* Mg3H4O5 (P-3m1): PBE+D3(BJ) volume 8.2 Å³ per atom
* Ba2OTe (R-3m), +1.5% biaxial strain parallel to (11-20): HSE06@PBE computed smallest direct gap 2.204 eV; vs measured: unstrained Ba2OTe (P4/nmm): optical gap 3.0 eV (approximate value)
* β-GaSe (P63/mmc), +2.25% shear strain between [1-100] and [0001]: PBE+D3(BJ) lowest optical phonon at the zone centre (negative if imaginary) 17.74 cm⁻¹
* TlInAsBr (Fmmm), +2% biaxial strain in the (100) plane: PET-OMat-S (machine-learned potential) energy relative to the unstrained cell 2.706 meV/atom, mean in-plane stress, positive in tension 0.646 GPa
* ordered Ga0.5Al0.5P (P3m1), at p = 1 GPa: PBE volume 20.6 Å³ per atom
* InGa (I-4m2): RPBE density of states within about 0.2 eV of the Fermi level 0.514 states/eV per atom, mean Fermi velocity 12.79 10⁵ m/s
* MnZnTe2 (manganese zinc telluride) (P-4m2), +0.75% biaxial strain parallel to (001): MACE-MPA-0 (machine-learned potential) volume 31.4 Å³ per atom
* Pt3NiGe2Si2 (Pm): PBE (remark: doubtful: it includes the strain energy of another functional's geometry) formation energy -0.48 eV per atom
* ordered Ge0.25Si0.75 (P3m1): r2SCAN volume 20.7 Å³ per atom
* hexagonal Y2O3 (P-3m1), at p = 2.5 GPa: PBE computed smallest direct gap 4.521 eV; vs measured: Y2O3 (Ia-3) at ambient pressure: band gap 5.6 eV (approximate value)
* ordered TaSe1.5S0.5, sheet: PET-MAD-S 1.6 (machine-learned potential) formation energy -0.96 eV per atom
* Au-In compound AuIn2 (I4/mmm): PBE density of states within about 0.2 eV of the Fermi level 0.399 states/eV per atom, mean Fermi velocity 11.91 10⁵ m/s
* TiBr2 (titanium bromide), sheet, with the lattice vectors of ZrBr2: PBEsol ionization energy 4.35 eV
* In2ScGaO6 (indium scandium gallium oxide) (P-6m2): PBEsol density 6.020 g/cm³, mean distance to the nearest neighbour 2.032 Å, lattice constant a 3.386 Å, lattice constant c 12.23 Å, mean distance from the Ga site to its 5 nearest neighbours 1.950 Å
* Sn3Se2Te (P-3m1), +1.5% biaxial strain parallel to (0001), zero out-of-plane strain: SevenNet-0 (machine-learned potential) (remark: without LO-TO splitting) highest zone-center phonon 158 cm⁻¹
* ordered ZnS0.5Te0.5 (R3m), +1.5% strain applied along the [0001] axis: MACE-MPA-0 (machine-learned potential) volume 24.9 Å³ per atom
* Ti3V3Al2C4 (titanium vanadium aluminum carbide) (P-3m1): SevenNet-l3i5 (machine-learned potential) (remark: without LO-TO splitting) highest zone-center phonon 711 cm⁻¹
* LiCuIn2Te4 (lithium copper indium telluride) (I-4), +3% biaxial strain parallel to (001): optB88-vdW hole mass (harmonic mean over directions) 0.205 m_e
* LaLuAl2O6 (lanthanum lutetium aluminum oxide) (P21/c): SevenNet-l3i5 (machine-learned potential) (remark: without LO-TO splitting) highest zone-center phonon 819 cm⁻¹
* ordered LiCd0.5Zn0.5F3 (R3), uniaxially strained by +2.4% along [11-20], zero transverse strain: GLLB-SC computed band gap 7.29 eV
* 312 MAX phase Ti3C2Ge, at p = 3 GPa: PBEsol volume 11.8 Å³ per atom
* Ag3Cu3SnP (silver copper tin phosphide) (Pmm2): PBEsol formation energy 0.10 eV per atom
* Sn2PtSSe5, sheet, +3% biaxial strain in its plane: PBEsol (remark: doubtful) electron affinity 4.83 eV
* TiBr3 (titanium bromide), sheet, in-plane strain: +0.75%, biaxial: PBEsol mean distance to the nearest neighbour 2.557 Å, height between the outermost atoms 2.985 Å, shortest distance from Br to its first shell of neighbours 2.557 Å, longest distance from Br to its first shell of neighbours 2.557 Å
* ordered Ga0.5Al0.5BN2 (Cm), -3% strain applied along the [001] axis: PBEsol (remark: without LO-TO splitting) highest zone-center phonon 1052 cm⁻¹
* ordered Mg0.5Zn0.5O (P3m1), +1.2% biaxial strain parallel to (0001): LDA (VWN) computed band gap 1.65 eV; vs measured: Mg0.5Zn0.5O (alloy): band gap 4.5 eV (film, metastable solid solution)
* MnOTe (Imm2), +2% biaxial strain parallel to (001), zero out-of-plane strain: PBEsol density of states within about 0.4 eV of the Fermi level 0.459 states/eV per atom, largest spin moment on one atom 2.925 μB, energy relative to the unstrained cell 4.741 meV/atom, mean in-plane stress, positive in tension 2.078 GPa
* Ga4N3Cl3, sheet: LDA (remark: doubtful) electron affinity 4.51 eV
* Ga5AlAs6 (gallium aluminum arsenide) (Cm), +0.5% biaxial strain parallel to (001): GFN1-xTB (tight binding) volume 23.8 Å³ per atom
* Bi2Se (bismuth selenide) (P-3m1), +1.2% strain applied along the [11-20] axis: PBE+D3(BJ) lattice constant a 4.173 Å, lattice constant c 23.97 Å, density 9.055 g/cm³, mean distance to the nearest neighbour 3.019 Å, shortest distance from Se to its first shell of neighbours 2.935 Å, longest distance from Se to its first shell of neighbours 3.241 Å
* CdZn5O6 (cadmium zinc oxide) (Cm), +2.4% biaxial strain parallel to (100), zero out-of-plane strain: LDA (remark: doubtful) energy relative to the unstrained cell 13.11 meV/atom
* TaTiSi2 (tantalum titanium silicide) (R-3m): LDA volume 15.9 Å³ per atom